1. tetragonal Ga5Mg4Sc (P4/mmm, #123): DFT (r2SCAN) NN Mg–Ga separation 2.87 Å, NN Sc–Ga separation 2.92 Å
2. monoclinic IrI2Br (C2/m, #12): r²SCAN+rVV10 effective mass of electrons in the layer plane 1.1 mₑ, me* (DOS) 1.6 mₑ, conduction band effective density of states Nc at 300 K 5.2e+19 per cm³, CB1–CB2 separation 0.26 eV, hole eff. mass 2.2 mₑ, hole effective mass parallel to the layers 1.9 mₑ
3. monoclinic SmP5O14 (P21/c, #14): DFT (r2SCAN) average net Bader charge per Sm atom 2.44 e, average net Bader charge per P atom 3.88 e, average net Bader charge per O atom -1.56 e
4. triclinic TcHICl6 (P1, #1): r²SCAN+rVV10 average spin moment ms per Tc site including the moments it induces 3 μB
5. triclinic C13H13FO4S (P-1, #2): r²SCAN+rVV10 NN C–H separation 1.08 Å, NN C–O separation 1.21 Å, NN C–F separation 1.35 Å, C–C nearest-neighbor distance 1.36 Å, NN O–S separation 1.51 Å
6. rhombohedral PtPd8Sr3 (R-3m, #166): DFT (r2SCAN) real permittivity ε′ at 633 nm -4.8, imaginary part of the dielectric function at 633 nm 19
7. monoclinic CoGeOS (P21/m, #11): r²SCAN+rVV10 hole DOS effective mass 1.6 mₑ, 300 K effective density of valence-band states NV 5e+19 per cm³, spacing between the uppermost valence band and the next one of like spin 0.08 eV
8. orthorhombic Al3Cu2IrZr2Hf (Amm2, #38): DFT (r2SCAN) unscreened intraband plasma energy 2.99 eV, smallest eigenvalue of the unscreened plasma frequency tensor 2.51 eV, energy of the lowest-lying plasmon 16.46 eV, absorptance averaged over the solar spectrum in the opaque limit 46 %, T_vis of a 10 nm film 26 %, hyperbolic bandwidth 0.00 eV
9. mooihoekite (Fe9Cu9S16): DFT (r2SCAN) unscreened intraband plasma energy 0.47 eV, smallest eigenvalue of the unscreened plasma frequency tensor 0.26 eV, energy of the lowest-lying plasmon 19.26 eV, absorptance averaged over the solar spectrum in the opaque limit 58 %, T_vis of a 10 nm film 30 %, hyperbolic bandwidth 0.00 eV
10. hexagonal V3Nb2Si (P63/mmc, #194): DFT (r2SCAN) real permittivity ε′ at 633 nm -4.3, imaginary part of the dielectric function at 633 nm 31
11. trigonal Zn8Sc3Y (P3m1, #156): DFT (r2SCAN) worst-axis resistivity scaling figure of merit ρ0 × λ 21.6 ×10⁻¹⁶ Ω m²
12. tetragonal Ga4RuSc5 (P4/mmm, #123): DFT (r2SCAN) electronic density of states at the Fermi level N(EF) 0.39 per eV per atom
13. cubic InCo4CuSe8 (F-43m, #216): hybrid DFT (HSE06) calculated E_gap 0.88 eV
14. orthorhombic Au4LaSi2 (Cmmm, #65): DFT (r2SCAN) occupation n_3p per Si atom 3.0, band center ε_3p − EF of occupied Si states -4.17 eV
15. tetragonal AlAgNi6 (P4/mmm, #123): DFT (r2SCAN) CIELAB lightness 85, CIELAB red-green coordinate a* -1, CIE b* 4, C*ab 4
16. C12H8CuIN2 (P-1): r²SCAN+rVV10 I quadrupolar coupling magnitude 549 MHz, highest-frequency I NQR line 161 MHz